{"compound": "aqueous Ga-As scission with OH⁻ as the etching species (Ga(OH)₂(H₂O)-AsH₂ cluster for GaAs)", "system": "with 2 extra water molecules treated explicitly, 1 mol L⁻¹ etchant, via hydrolysis", "method": "ωB97M-V/C-PCM//B3LYP-D4", "remark": "this method missed its lab check; the change with temperature is unreliable; the metal has fewer neighbors than in many solids, so may react far more easily than its film; the metal may hold too few waters; ωB97M-V's barriers on metals are below measured ones", "log10 of the Eyring rate per bond in s⁻¹ (80 °C, 1 mol/L of etchant)": -0.1}
{"compound": "monoclinic HfO2", "space_group": "P21/c", "system": "Ba on Hf's site next to Ti on Hf's site, charge -2, atom: Ba with 8 O at 2.38 to 3.26 Å, part of the defect", "method": "PBEsol ΔSCF on r2SCAN geometries", "remark": "such values missed their lab check, which had only other elements", "core-level Ba 3d binding-energy shift (relative to Ba on Hf's site at charge -2) [eV]": 0.39}
{"compound": "wurtzite AlN", "system": "Al-site vacancy complexed with a Sc atom occupying an Al lattice site, N↑ − N↓ equivalent to 2 μB at q = -1 and 1 μB at q = -2", "method": "DD-r2SCAN", "remark": "such values missed their lab check", "emission width at 0 K (electron capture at charge -1) [eV]": 0.55, "emission width at 0 K (hole capture at charge -2) [eV]": 0.54}
{"compound": "reactant complex of the gas-phase protolysis Hf(N(CH3)2)3Cp + N2H4 → Hf(N(CH3)2)2(NH2NH)Cp + HN(CH3)2", "system": "total electron spin 0", "method": "ωB97X-D3(BJ)", "entropy at 298 K and 1 bar relative to the separated reactants [J/(mol K)]": -188.1, "total Hirshfeld charge on the first reactant's atoms [e]": -0.16}